crystal	case	method	remark	critical defect density n_c for a 10% loss of lattice thermal conductivity (LTC) at 300 K [per cm³]	critical defect density n_c for a 50% loss of lattice thermal conductivity (LTC) at 300 K [per cm³]
zinc-blende silicon carbide	Li dopant on a C site, charge +3, Li relaxed off the site, like an interstitial beside a vacancy, no free-carrier scattering	r2SCAN + T-matrix and Boltzmann transport	this method missed its lab check on dopants that give free carriers; the defect's scattering is probably a little low; may not be converged in the phonon mesh	3.1e+18	6.2e+19